Relaxed structures from a DFT study of InCp adsorbed on amorphous InGaZnO4 with 6.9 OH per nm²

They can include metastable forms and reference structures, such as a clean host or a free molecule. Learned potentials proposed many of the starting structures, and made any amorphous part.

A slab (C5Ga12H19In13O55Zn12), relaxed in r2SCAN+rVV10 with the first 49 atoms held:
116
Lattice="10.829 0 0 0.3179 10.7511 0 0 0 33" pbc="T T F"
H 6.159 1.301 5.038
H 9.985 6.903 5
O 6.706 1.677 5.732
H 1.831 8.44 5.737
O 10.09 6.826 5.95
H 6.772 5.285 6.134
O 8.868 9.608 6.05
O 2.513 8.651 6.381
H 3.297 10.146 6.561
Zn 3.717 7.121 6.902
Zn 6.086 3.032 7.03
O 6.423 4.947 6.963
O 2.601 5.678 7.016
In 7.698 0.346 7.124
Zn 0.766 6.134 7.088
Ga 9.493 8.29 7.071
O 3.888 10.652 7.162
O 5.386 7.717 7.442
O 4.489 2.702 8.114
O 0.259 7.92 8.051
O 1.716 3.176 8.243
Zn 1.709 9.127 8.236
Ga 4.83 9.322 8.173
O 7.258 2.042 8.269
In 2.622 1.39 8.402
H 9.552 5.044 8.396
O 10.501 5.272 8.447
O 8.415 7.617 8.45
O 6.345 10.305 8.376
In 3.377 4.463 8.578
In 6.727 6.307 8.645
O 9.246 10.389 8.787
O 0.994 0.127 8.881
O 3.435 8.629 9.243
In 5.629 1.426 9.6
O 8.09 4.944 9.619
O 4.987 5.459 9.582
Ga 10.218 0.599 9.681
O 9.913 2.411 9.734
Zn 8.079 2.971 9.749
In 10.23 7.105 9.838
In 7.68 9.351 9.783
In 0.573 3.853 9.89
O 3.678 0.929 10.12
O 2.184 5.177 10.183
Zn 4.381 7.154 10.381
O 6.287 7.765 10.385
O 6.467 2.804 10.964
Zn 2.419 8.977 10.968
O 0.559 8.515 10.876
O 6.591 0.075 10.976
O 1.537 2.361 11.116
O 10.398 5.542 11.207
Zn 5.668 4.568 11.299
Ga 8.678 4.982 11.431
O 9.957 0.355 11.523
O 8.758 8.321 11.469
Ga 2.895 1.194 11.862
O 3.307 7.316 11.905
Ga 7.104 7.535 12.071
Ga 10.276 9.349 12.079
O 8.914 3.325 12.222
O 7.184 5.713 12.22
In 2.311 5.414 12.279
O 3.055 10.109 12.315
In 10.761 2.191 12.465
In 6.557 1.261 12.604
O 4.261 4.59 12.67
O 4.468 1.637 12.852
Zn 4.11 8.626 13.135
O 6.015 8.432 13.231
O 1.642 1.34 13.452
O 0.957 4.043 13.525
Ga 4.722 3.213 13.77
O 1.333 6.566 13.807
O 10.796 9.631 13.823
O 6.606 2.942 14.027
Ga 8.409 3.377 14.026
O 7.407 0.011 14.084
H 1.873 7.256 14.246
Zn 1.89 10.303 14.182
O 9.718 2.101 14.436
Ga 7.003 9.164 14.612
Zn 9.21 0.308 14.746
O 9.12 4.933 14.664
O 8.351 7.926 14.692
O 2.909 8.697 14.701
Ga 0.263 5.317 14.788
In 1.545 2.543 15.121
O 3.648 3.028 15.277
H 4.369 6.4 15.276
Zn 10.335 8.449 15.261
H 3.362 8.751 15.55
Ga 8.63 6.403 15.673
O 1.433 0.634 15.999
H 3.838 3.714 15.955
O 10.455 6.708 15.962
O 5.909 9.183 16.091
O 0.82 4.161 16.237
C 4.068 6.067 16.262
H 5.727 10.074 16.408
O 10.004 10.07 16.369
H 0.658 0.396 16.529
H 2.183 7.203 16.661
H 5.626 4.544 16.773
H 1.422 4.608 16.863
C 4.703 5.045 17.029
C 2.91 6.47 16.975
O 7.482 6.309 17.071
H 9.367 9.981 17.083
H 7.703 5.608 17.692
In 5.407 7.477 18.002
C 3.942 4.84 18.201
C 2.839 5.715 18.165
H 2.092 5.829 18.937
H 4.176 4.142 18.992

A slab (C5Ga12H19In13O55Zn12), relaxed in r2SCAN+rVV10 with the first 49 atoms held:
116
Lattice="10.829 0 0 0.3179 10.7511 0 0 0 33" pbc="T T F"
H 6.159 1.301 5.038
H 9.985 6.903 5
O 6.706 1.677 5.732
H 1.831 8.44 5.737
O 10.09 6.826 5.95
H 6.772 5.285 6.134
O 8.868 9.608 6.05
O 2.513 8.651 6.381
H 3.297 10.146 6.561
Zn 3.717 7.121 6.902
Zn 6.086 3.032 7.03
O 6.423 4.947 6.963
O 2.601 5.678 7.016
In 7.698 0.346 7.124
Zn 0.766 6.134 7.088
Ga 9.493 8.29 7.071
O 3.888 10.652 7.162
O 5.386 7.717 7.442
O 4.489 2.702 8.114
O 0.259 7.92 8.051
O 1.716 3.176 8.243
Zn 1.709 9.127 8.236
Ga 4.83 9.322 8.173
O 7.258 2.042 8.269
In 2.622 1.39 8.402
H 9.552 5.044 8.396
O 10.501 5.272 8.447
O 8.415 7.617 8.45
O 6.345 10.305 8.376
In 3.377 4.463 8.578
In 6.727 6.307 8.645
O 9.246 10.389 8.787
O 0.994 0.127 8.881
O 3.435 8.629 9.243
In 5.629 1.426 9.6
O 8.09 4.944 9.619
O 4.987 5.459 9.582
Ga 10.218 0.599 9.681
O 9.913 2.411 9.734
Zn 8.079 2.971 9.749
In 10.23 7.105 9.838
In 7.68 9.351 9.783
In 0.573 3.853 9.89
O 3.678 0.929 10.12
O 2.184 5.177 10.183
Zn 4.381 7.154 10.381
O 6.287 7.765 10.385
O 6.467 2.804 10.964
Zn 2.419 8.977 10.968
O 0.558 8.518 10.874
O 6.572 0.064 10.976
O 1.548 2.376 11.119
O 10.394 5.546 11.209
Zn 5.639 4.54 11.298
Ga 8.674 4.979 11.43
O 9.95 0.349 11.521
O 8.752 8.314 11.471
Ga 2.916 1.217 11.881
O 3.308 7.316 11.909
Ga 7.096 7.52 12.062
Ga 10.268 9.342 12.076
O 8.94 3.339 12.241
O 7.179 5.701 12.224
In 2.32 5.403 12.286
O 3.075 10.112 12.312
In 10.758 2.184 12.441
In 6.509 1.242 12.606
O 4.24 4.551 12.651
O 4.453 1.691 12.9
Zn 4.109 8.629 13.134
O 6.015 8.413 13.235
O 1.611 1.317 13.434
O 0.941 4.046 13.548
O 1.333 6.565 13.813
O 10.785 9.601 13.823
Ga 4.753 3.28 13.879
O 6.652 2.857 13.992
Ga 8.429 3.351 14.04
O 7.744 10.725 14.053
Zn 1.873 10.286 14.157
H 1.864 7.255 14.261
O 9.755 2.085 14.454
H 6.303 5.293 14.495
Ga 7.029 9.138 14.592
Zn 9.212 0.291 14.725
O 8.348 7.889 14.744
O 2.901 8.7 14.716
O 9.094 4.895 14.763
Ga 0.248 5.329 14.788
In 1.464 2.506 15.107
H 4.243 6.838 15.108
O 3.556 2.97 15.289
Zn 10.321 8.424 15.269
C 5.713 5.207 15.401
H 3.332 8.815 15.57
C 4.665 6.079 15.748
Ga 8.601 6.377 15.763
O 1.385 0.605 16.003
H 3.766 3.55 16.042
O 10.447 6.688 15.983
O 5.955 9.25 16.098
O 0.95 4.22 16.216
O 9.993 10.06 16.366
H 5.782 10.162 16.358
H 0.591 0.34 16.491
H 6.622 3.498 16.535
C 5.923 4.323 16.503
C 4.215 5.743 17.044
H 0.486 4.28 17.055
H 9.355 9.977 17.079
O 7.675 6.44 17.343
H 7.176 5.598 17.402
C 4.994 4.646 17.504
H 3.333 6.139 17.53
In 5.85 7.763 18.008
H 4.878 4.138 18.452
